## Rb2K4AuO (P1)
DFT-r2SCAN results
Fermi-level density of states: 0.40 per eV per atom